First-principles data

Formula, Symmetry, Case, Method, Surface formation energy [J/m^2]
Ta5Fe, P4/mmm, "(110) surface, 9.0 Å film", r2SCAN+rVV10, 2.93